HfLa3S8Tl3 [R-3m]; r²SCAN+rVV10; electron density-of-states effective mass 0.87 mₑ; effective conduction band density of states (300 K) 2e+19 cm⁻³; spacing of the two lowest CBs 0.61 eV; hole effective mass mh* 0.54 mₑ; density-of-states mass md* for holes 0.60 mₑ; NV (300 K) 1.2e+19 cm⁻³
CrLi4Pu3S8 [R-3m]; DFT-r2SCAN; net spin moment 1.12 Bohr magnetons per atom
P2Sr [P2_1/m]; DFT-r2SCAN; average interband dielectric loss factor ε″ over the 800–2500 nm band 12
gallium molybdate [Pbcn]; DFT-HSE06; calculated lowest direct bandgap 5.35 eV; calculated band gap with SOC 5.28 eV
CeF8Hg2 [I-42m]; DFT-r2SCAN; F 2p electron count per atom (filled states) 5.6; centre of gravity of the occupied F 2p states with respect to the top of the valence band -2.23 eV
Rh8Sn [I4/mmm]; DFT-r2SCAN; unscreened free-carrier plasma energy ħω_p 4.53 eV; lowest of the three principal unscreened plasma energies 4.37 eV; lowest bulk plasmon energy 21.83 eV; −ε1/ε2 at 633 nm 0.72; solar absorptivity of the opaque material 23 %; light transmittance τv of a 10 nm layer 14 %
AuCs3Ge4 [Pmmn]; DFT-r2SCAN; energy separation between the two highest valence bands 0.00 eV
Ni5Pt4 [I4/mmm]; DFT-r2SCAN; nearest-neighbour Ni–Ni distance 2.51 angstrom; Ni–Pt nearest-neighbor distance 2.62 angstrom
YbBi2 [Cmcm]; r²SCAN+rVV10; resistivity–mean free path product along the worst axis 58.4 ×10⁻¹⁶ Ω m²
As3Ba2Cd2 [C2/m]; r²SCAN+rVV10; formation energy from the elements -0.97 eV/atom
Ru5Sc2Si3 [P4/mbm]; DFT-r2SCAN; net spin moment 0.00 Bohr magnetons per atom
BaSrGa2Ge2 [P63/mmc]; DFT-r2SCAN; Ba 5p electron count per atom (filled states) 6.0; band center ε_5p − EF of occupied Ba states -13.95 eV; Ga 4s electron count per atom (filled states) 1.2; band center ε_4s − EF of occupied Ga states -6.88 eV; Ga 4p electron count per atom (filled states) 2.5; band center ε_4p − EF of occupied Ga states -3.05 eV
Al2Co2IrMn2Rh [P-4m2]; DFT-r2SCAN; net spin moment 1.05 Bohr magnetons per atom
K5PdAuO2 [P4/mmm]; DFT-HSE06; calculated lowest direct bandgap 1.09 eV; calculated band gap with SOC 0.91 eV; calculated smallest direct gap including spin–orbit coupling (SOC) 1.00 eV
FeB [Cmcm]; DFT-r2SCAN; R(450 nm) 46 %; R(550 nm) 46 %; R(633 nm) 50 %; R(650 nm) 51 %
η′-Cu6Sn5; DFT-r2SCAN; average net Bader charge per Cu atom -0.20 e; average net Bader charge per Sn atom 0.24 e